Calculated properties

DFT-r2SCAN gives BiLaCaSrO6 (P-4n2) a ΔE_hull of 88 meV/atom, a cohesive energy of 5.27 eV atom⁻¹, a density ρ of 6.39 g/cm³ and a heat of formation with spin-orbit effects included of -2.512 eV atom⁻¹.
r2SCAN+U gives Ni5Ca6O15 (P2_1) a ΔE_hull of 30 meV/atom and a density ρ of 4.34 g/cm³.